GGA-PBEsol run on K5AgSe3 [P-62m, No. 189] (remark: without LO-TO splitting) finished: top optical phonon = 173 cm⁻¹
r²SCAN run on Ba5Mn5O14 [P-3m1, No. 164] finished: largest spin moment on one atom = 3.310 μB